First-principles data

monoclinic HfO$_2$ (P2$_1$/c), interstitial Cu atom (Cu$_{\mathrm{i}}$), N↑ − N↓ equivalent to 0 μB at q = +1 and 1 μB at q = 0 / HISS (remark: one charge is never the lowest (negative U); such values missed their lab check) / vertical photoionization energy for electron emission from charge state 0 2.18 eV
β-Ga$_2$O$_3$ (C2/m), Fe substitutional on Ga (Fe$_{\mathrm{Ga}}$), 6-fold O-coordinated Ga site, mean distance 2.00 Å, total magnetic moment 5 μB for q = 0 and 4 μB for q = -1 / DFT-r2SCAN (remark: one charge would lose its carrier to a band; this level is far from its measurements; such energies were too low in their lab check) / vertical photoionization energy for electron emission from charge state -1 0.62 eV
β-Si$_3$N$_4$, native Si interstitial (Si$_{\mathrm{i}}$), total magnetization (μB): 1 for q = -3, 0 for q = -4, metastable minimum for q = -4 / HISS (remark: an unsure charge correction; such values missed their lab check) / vertical photoionization energy for electron emission from charge state -4 1.04 eV / vertical luminescence energy for valence-band hole capture, initial defect charge -4 5.59 eV
Ga1 N1, Sb substitutional on Ga (Sb$_{\mathrm{Ga}}$), N↑ − N↓ equivalent to 0 μB at q = +2 and 1 μB at q = +1 / HISS (remark: such values missed their lab check) / vertical photoionization energy for electron emission from charge state +1 1.97 eV / vertical luminescence energy for valence-band hole capture, initial defect charge +1 2.08 eV